At the PBEsol level, neutral B_i in Nb4Ir3Rh (space group Pmmm, #47) (32-atom cell) shows a density of states within about 0.4 eV of the Fermi level of 0.733 states/eV per atom.
At the r2SCAN+SOC level, neutral V_S (site 7 of 7) in TaW3S7Te (space group P3m1, #156) (36-atom cell) shows a density of states within about 0.4 eV of the Fermi level of 0.138 states/eV per atom.
According to rVV10, neutral Ti_Ru (site 1 of 3) in Ti4Ru5Si (space group P4/mmm, #123) (40-atom cell) has a density of states within about 0.4 eV of the Fermi level of 0.408 states/eV per atom.
According to HSE06, neutral H_i in MgY3Sc3Se8 (space group R-3m, #166) (30-atom cell) has a density of states within about 0.4 eV of the Fermi level of 0.246 states/eV per atom.
At the HSE06 level, a nanosheet of Hf2TiSe2Te4 shows a density of states within about 0.4 eV of the Fermi level of 0.141 states/eV per atom.
At the r2SCAN+rVV10 level, Be_Mn in Heusler MnCo2Ge (1 in 8) shows a density of states within about 0.4 eV of the Fermi level of 0.433 states/eV per atom, a spin polarisation near the Fermi level of 36.43 %, a net spin moment of the cell of 35.61 μB and a largest spin moment on one atom of 3.210 μB.
At the PBEsol level, Nb_Ti (next to 8 Ru) in Ti4MoRu3 (space group P4/mmm, #123) (1 in 16) shows a density of states within about 0.4 eV of the Fermi level of 0.562 states/eV per atom.
At the PBEsol level, Al_Si (site 1 of 6) in PdNi2Si3 (space group P4mm, #99) (1 in 24) shows a density of states within about 0.4 eV of the Fermi level of 0.273 states/eV per atom.